Calculations on the reaction AlCH3(g) → AlCH3* (adsorption of a growth species) on hydrogen-covered InN(000-1) (0.75 ML H coverage, 1.30 nm² surface cell) with rev-vdW-DF2//r²SCAN+rVV10 (remark: not checked against measurements; a bond of the slab itself opens) yield an Ead (< 0 for a bound adsorbate) of -2.52 eV.

With RPBE-D3(0) on r²SCAN+rVV10 geometries, we obtain for single N2 molecule + free-standing monolayer h-BN with a 4-atom pore (an N and its three first neighbours missing) and 6 rim atoms each terminated by one H (remark: r2SCAN+rVV10 missed its lab check on the few such cases measured) a physical adsorption energy (negative = energetically favorable) of -0.158 eV.

Calculations on atomic N on the Si/Ti-terminated C54-TiSi2(131) surface (lattice labelled with a < b < c, θ = 1.4 N atoms nm⁻², preferred site) with RPBE on rescaled rev-vdW-DF2 geometries (remark: the same calculation in rev-vdW-DF2 missed its lab check on pure metals) yield an Ead of N with μ_N = E(NH3) − (3/2) E(H2) (gas-phase molecules, negative if exothermic) of -0.38 eV.

Calculations on the reaction As4(g) → As4* (adsorption of a growth species) on clean GaAs(111)B-(2×2) surface (surface supercell of 1.66 nm²) with r²SCAN+rVV10 (remark: not checked against measurements) yield an Ead (< 0 for a bound adsorbate) of -0.54 eV.